HSE06 predicts that NaBiF₄ (sodium bismuth fluoride) in #123 has a theoretical bandgap energy of 5.05 eV.